Simulation summary

[r2SCAN meta-GGA] Ca2 Ir1 Sn8 [P4/mmm, tetragonal]: Ir quadrupolar coupling magnitude = 101 MHz, highest-frequency Ir NQR line = 50.6 MHz
[r2SCAN meta-GGA] As1 Au1 Eu1 [P63/mmc, hexagonal]: Au quadrupolar coupling magnitude = 518 MHz, highest-frequency Au NQR line = 259 MHz